Simulation summary

formula; symmetry; case; method; surface energy per unit area [J m-2]
Ca2Pd6B; Fm-3m; (110) surface; DFT-r2SCAN; 1.49
Zn2PI; I-42d; (211) surface; DFT-r2SCAN; 0.51
NaAlO2; Cm; (010) surface; DFT-r2SCAN; 1.29
PrPdGa2; Cmcm; (021) surface; DFT-r2SCAN; 1.20